PrCuAl3 in I4mm | PBEsol | net magnetic moment μ: 0.42 μB/atom
Ni3Fe2 in P-3m1, -4.5% biaxial strain in the (0001) plane | PBE | net magnetic moment μ: 0.97 μB/atom [measured: unstrained Fe0.4Ni0.6 (alloy, Fm-3m): saturation moment per atom = 1.45 μB]
NiCoFe2 in Fm-3m, at 12 GPa | vdW-DF-cx | net magnetic moment μ: 1.91 μB/atom
Pd3Co3FeMn in P4mm | WC | net magnetic moment μ: 1.57 μB/atom
Hf2TiVO8 in P2, +2.4% uniaxial strain along [010] | PBEsol | net magnetic moment μ: 0.08 μB/atom
Zn3Cr2Li3 in P4mm, +1% biaxial strain in the (001) plane | PBE | net magnetic moment μ: 0.95 μB/atom
B2 MnPd | r2SCAN | net magnetic moment μ: 0.00 μB/atom
MnTiSr2O6 in Fm-3m | PBE | net magnetic moment μ: 0.30 μB/atom
CuCoZrAs in I4_1/amd | PBE | net magnetic moment μ: 0.29 μB/atom
FePtPdNi in Pmmm, +2% uniaxial strain along [010] | LDA | net magnetic moment μ: 1.15 μB/atom
PdNi in P-3m1, -0.75% uniaxial strain along [1-100] | PBE | net magnetic moment μ: 0.51 μB/atom
Co2Fe5 in Fmmm, +2.4% biaxial strain in the (001) plane, other dimensions held | r2SCAN | net magnetic moment μ: 2.44 μB/atom
FePrS3 in Pm-3m | r2SCAN | net magnetic moment μ: 1.07 μB/atom
MnSeO4 in Cmcm, spins ferromagnetic | PBEsol | net magnetic moment μ: 0.83 μB/atom
TiCrCN in Pmmm, +4.5% shear strain between [010] and [001] | PBEsol | net magnetic moment μ: 0.00 μB/atom
Co2W in I4/mmm | r2SCAN (remark: doubtful) | net magnetic moment μ: 0.74 μB/atom
FeAuOS in Cmme | LDA | net magnetic moment μ: 0.00 μB/atom
FeMgPb2O4 in Pmmm | PBEsol | net magnetic moment μ: 0.37 μB/atom
L12 PtCo3 | PBEsol | net magnetic moment μ: 1.39 μB/atom
VO in I4/mmm | LDA | net magnetic moment μ: 0.00 μB/atom
Ni2Cu3Al in Pm, +1.2% biaxial strain in the (001) plane | LDA | net magnetic moment μ: 0.10 μB/atom
PtVTe4 in P2/m, +6.75% shear strain between [100] and [010] | optB88-vdW | net magnetic moment μ: 0.27 μB/atom
alpha-MnTe, -1% biaxial strain in the (0001) plane | SCAN | net magnetic moment μ: 0.00 μB/atom
Ru2BaSrO6 in P4/mmm, -1.5% biaxial strain in the (001) plane | SCAN | net magnetic moment μ: 0.00 μB/atom
CrIn2RbF10 in Pmma | r2SCAN | net magnetic moment μ: 0.00 μB/atom
Sn3Gd in P4/mmm | r2SCAN | net magnetic moment μ: 0.00 μB/atom
PbCuCoRe in F-43m | WC | net magnetic moment μ: 0.63 μB/atom
Fe3CoB4 in Pm, +2% uniaxial strain along [001] | PBEsol | net magnetic moment μ: 0.42 μB/atom
Ti2WHfO8 in Imm2 | WC | net magnetic moment μ: 0.15 μB/atom
ZrVCo4Si4 in C2/m | PBE | net magnetic moment μ: 0.09 μB/atom
Ni2FeMn in Pmmm, +2.4% biaxial strain in the (001) plane | PBEsol (remark: not the ground state) | net magnetic moment μ: 1.34 μB/atom
Sr2MnWO6 in Fm-3m, on the lattice of Sr2CuWO6 | AM05 | net magnetic moment μ: 0.42 μB/atom